Computed values

DFT-r2SCAN gives Nb8ReN9 [Cm, no. 8] (close dopant pair) a d_min(Re–Re) of 3.008 Å.
r²SCAN+rVV10 gives Hf13Re2Te10 [I4, no. 79] (dopants on mutually distant sites) a d_min(Re–Re) of 5.896 Å.